Formula	Case	Functional	Remark	Result
C absorbed interstitially just under the (10-10) surface of Ru	C coverage of 1.4 atoms/nm², most favorable site 2.15 to 4.3 Å beneath the surface	rev-vdW-DF2	this method missed its lab check on pure metals	absorption energy (μ_C = E(CH4) − 2 E(H2), gas-phase references, exothermic negative) 2.72 eV; E_rel with respect to C_ads 1.27 eV
the reaction SiCl* → Cl* + Si* on Ni/Si-terminated NiSi(010) (axes b < a < c)	-	RPBE//rev-vdW-DF2	the saddle is mainly another motion than the bond's breaking	activation energy (Ea) relative to the adsorbed reactant state 0.63 eV
aqueous conversion of [Fe(C2H7NO)(H2O)5]³⁺ (octahedral, sextet, ligand bound by 1 alcohol O, protonated at amine N) to [Fe(C2H8NO)(OH)(H2O)4]³⁺ (octahedral, sextet, ligand bound by 1 alcohol OH, protonated at amine N and coordinated alcohol O)	balanced by liquid water; ligand, in any protonation state: ethanolamine	LC-ωPBE-D3(BJ)/SMD//B3LYP-D4 with no outer waters	not checked against measurements	standard ΔG at 25 °C 2.9 kJ/mol
amorphous SiO2 with 4.1 OH per nm²	etch step (*O)3SiF + HF(g) → (*O)2SiF2 + *OH (HF breaking the Si-O back bond), at a site where one Si atom starts bonded to F at 1.58, O at 1.60, O at 1.61, O at 1.63 Å, 1.45 nm² cell	RPBE//r2SCAN+rVV10	not checked against measurements; one patch of a glass that a learned potential made; one site of one small amorphous model; the reference surface relaxed to a lower form; the surface is metastable, as it has a lower form	ΔE_ads before reaction (negative if bound) -0.11 eV; ΔE from the separated reactants to the product -1.24 eV
aqueous conversion of [RuOF3(OH)(H2O)] (distorted octahedral, singlet) to [RuOF3(OH)(H2O)] (octahedral, triplet)	-	ωB97M-V/SMD//B3LYP-D4 with no outer waters	not checked against measurements	standard ΔG at 25 °C 19.9 kJ/mol
a-InGaZnO (In:Ga:Zn = 2:2:1)	O atom (bonded to 1 In, 1 Ga and 1 Zn at 1.86 to 2.11 Å), quenched structure 2, no defects	r²SCAN	such values missed their lab check; a learned potential made the glass	¹⁷O NMR quadrupolar coupling parameter C_Q 4.80 MHz; asymmetry parameter η of the electric field gradient tensor 0.32
gaseous GaCl2(NMe2)	name: dichloro(dimethylamido)gallium	ωB97M-V//ωB97X-D3(BJ)	not checked against measurements	adiabatic ionisation energy 8.36 eV; adiabatic electron affinity 1.19 eV; vertical detachment energy (VDE) of the anion 2.36 eV
amorphous HfO2 with 6.7×10¹⁴ OH/cm²	reaction Hf(NEtMe)4 → HfC12H32N4(H)* (in which the surface's O-H bond parts, with what it took from the surface in brackets; Hf(NEtMe)4 = tetrakis(ethylmethylamido)hafnium) at a full inhibitor layer of bis(dimethylamino)dimethylsilane (bound by SiMe2(NMe2)2 + H* → SiC4H12N* + C2H7N; 1.7 per nm²), less one molecule per cell,, 1.19 nm² supercell	HSE06-D3(BJ)//r2SCAN+rVV10	not checked against measurements; a product has no bond to the surface, and might desorb; one patch of a glass that a learned potential made	reaction energy from the separated reactants to the adsorbed products -1.72 eV
a-InGaZnO (In:Ga:Zn = 1:3:2)	O atom (bonded to 3 Ga at 1.84 to 1.89 Å), quenched structure 5, no defects	r²SCAN	such values missed their lab check; a learned potential made the glass	¹⁷O NMR quadrupolar coupling parameter C_Q 5.34 MHz; asymmetry parameter η of the electric field gradient tensor 0.23
polar o-ZrO2 with 6.25% of the cations replaced by Gd and 1.56% of the O sites left vacant as compensation	(111)-oriented film at +1% epitaxial strain, biaxial, one Zr30Gd2O63 special quasirandom structure, uniform switching through the Pbcm phase, oxygen ions passing through the cation planes	LDA	not checked against measurements	ferroelectric switching barrier 154.2 meV per formula unit; end-point energy difference of the switching path (final minus initial) at fixed dopant arrangement 7.5 meV per formula unit; Psp (half the switching charge along c) 69.3 μC cm⁻²
Si (Fd-3m) with Bi on 3.12% of the Si sites (1.5×10²¹ cm⁻³)	periodic array of neutral dopants, at the undoped r2SCAN lattice, no spin-orbit coupling	TASK on r2SCAN geometries	not checked against measurements	height of the Fermi level above the conduction band bottom 0.429 eV
a vacancy of W in amorphous W39Si23N38	mean over sites	r²SCAN	not checked against measurements; a learned potential made the glass; sites were chosen for an easy hop of the host's atom	E_vac^f (reference: elemental bulk W) 1.14 eV